interstitial carbon close to the interface of nitridated SiO$_2$ on the polar faces of 4H-SiC, 5.6 Å into the amorphous SiO2 from interface 1, the Si face, (0001), of 4H-SiC against nitrided SiO2, bonded to 1 O + 1 Si at charge +2, bonded to 1 O + 2 Si at charge -1
functional: HISS
remark: one site in one model; includes a wider rearrangement of the stack; the same calculation in HSE06 missed its lab check
effective correlation energy U (negative for negative-U behavior), charge state 0: 3.41 eV